Calculated properties

compound; space group; theory; remark; net moment [μB/atom]
AlSiTe3; P-31m; r2SCAN+rVV10; -; 0.00
LiPrTe; P4/nmm; DFT (r2SCAN); 4f moments left out; 0.00
V10Ga6C; P-31m; DFT (r2SCAN); -; 0.03
Be2HgSe3; Cc; hybrid DFT (HSE06); -; 0.00